Calculated properties

an N vacancy near the interface of SiO2 on Si3N4 (model 2), 4.9 Å into the amorphous Si3N4 from interface 2, at a site bonded to 3 Si, Fermi level at the VBM of amorphous Si3N4, against N2 molecules by r²SCAN (remark: one site in one model; not converged with the cell's size; not checked against measurements) -> E_f (q = 0) 3.87 eV, E_f (q = -2) 8.77 eV, E_f (q = -3) 11.37 eV